DFT results

With HISS + one-dimensional multiphonon theory with HSE06 coupling, we obtain for a substitutional P impurity at the C site paired with a C-site vacancy in 4H-SiC [#186] (h and k C sites, moment 1 μB for q = +2 and 0 μB for q = +1, metastable structure for q = +2) (remark: such values missed their lab check badly, and real capture can be far faster) a direct multiphonon capture cross-section at 300 K (hole capture at charge +1) of 3.5e-18 cm². With DD-r²SCAN + one-dimensional multiphonon theory with HSE06 coupling, we obtain for N on O's site next to Si on Ga's site in InGaZnO4 [P2/m] (with its cations ordered, on the O site with 2 Ga + 2 Zn neighbours at a mean 2.03 Å, net spin 1 μB at charge +3 and 0 μB at charge +2) (remark: the pair isn't bound at some charges; the carrier changes its orbital on the way; from an extrapolated curve; the repulsion is overstated; such values missed their lab check badly, and real capture can be far faster) a direct multiphonon capture cross-section at 300 K (hole capture at charge +2) of 4.9e-21 cm². Calculations on a substitutional Zn atom paired with an interstitial Co atom in Si (spin state with total moment 0 μB for defect charge +1 and 1 μB for defect charge 0) with HSE06 + one-dimensional multiphonon theory (remark: may be a broken-symmetry spin state; the spin is unsure; the carrier changes its orbital on the way; such values missed their lab check badly, and real capture can be far faster) yield a direct multiphonon capture cross-section at 300 K (hole capture at charge 0) of 2.3e-14 cm², a direct multiphonon capture cross-section at 150 K (hole capture at charge 0) of 4.2e-14 cm², a direct multiphonon capture cross-section at 450 K (hole capture at charge 0) of 1.5e-14 cm², a direct multiphonon capture coefficient at 300 K (hole capture at charge 0) of 3.5e-07 cm³/s and an activation energy of the capture cross-section near 300 K (hole capture at charge 0) of -0.02 eV. Calculations on a substitutional Hf impurity at the Al site in theta-Al$_2$O$_3$ [#12] (Al site in a shell of 6 O, mean radius 1.93 Å, charge states 0 and -1 with net moments of 1 μB and 0 μB respectively) with HISS + one-dimensional multiphonon theory with HSE06 coupling (remark: such values missed their lab check badly, and real capture can be far faster) yield a direct multiphonon capture cross-section at 300 K (electron capture at charge 0) of 9.7e-15 cm². With r²SCAN + one-dimensional multiphonon theory with HSE06 coupling, we obtain for a substitutional F impurity at the O site paired with an interstitial H atom in Hf1 O4 Zr1 [#7] (at an O site coordinated by 1 Hf and 2 Zr (mean distance 2.11 Å), magnetic moment 0 μB in charge state +2 and 1 μB in charge state +1) (remark: one charge is never the lowest (negative U); the pair isn't bound at some charges; from an extrapolated curve; near or past the s-wave limit, so it only shows fast capture; such values missed their lab check badly, and real capture can be far faster) a direct multiphonon capture cross-section at 300 K (electron capture at charge +2) of 2.2e-13 cm². Calculations on a substitutional Ag impurity at the Zn site paired with an O-site vacancy in O1 Zn1 (spin state with total moment 1 μB for defect charge +2 and 0 μB for defect charge +1) with r²SCAN + one-dimensional multiphonon theory with HSE06 coupling (remark: one vibration describes it poorly; one charge would lose its carrier to a band; other routes probably dominate; such values missed their lab check badly, and real capture can be far faster) yield a direct multiphonon capture cross-section at 300 K (electron capture at charge +2) of 7.4e-19 cm². With HSE06 + one-dimensional multiphonon theory, we obtain for a substitutional vanadium impurity at the Zn site in cubic ZnS (spin state with total moment 2 μB for defect charge +1 and 3 μB for defect charge 0) (remark: from an extrapolated curve; other routes probably dominate; such values missed their lab check badly, and real capture can be far faster) a direct multiphonon capture cross-section at 300 K (electron capture at charge +1) of 6e-22 cm², a direct multiphonon capture cross-section at 150 K (electron capture at charge +1) of 1.9e-24 cm², a direct multiphonon capture cross-section at 450 K (electron capture at charge +1) of 3.1e-20 cm², a direct multiphonon capture coefficient at 300 K (electron capture at charge +1) of 1.6e-14 cm³/s and an activation energy of the capture cross-section near 300 K (electron capture at charge +1) of 0.25 eV. Calculations on a substitutional Bi impurity at the Y site in cubic Y$_2$O$_3$ [#206] (Y site in a shell of 6 O, mean radius 2.28 Å, charge states -3 and -4 with net moments of 1 μB and 0 μB respectively) with DD-r²SCAN + one-dimensional multiphonon theory with HSE06 coupling (remark: one charge is never the lowest (negative U); it has rearranged away from the named sites; the same atoms are lower as another defect; the repulsion is overstated; such values missed their lab check badly, and real capture can be far faster) yield a direct multiphonon capture cross-section at 300 K (electron capture at charge -3) of 1.2e-22 cm².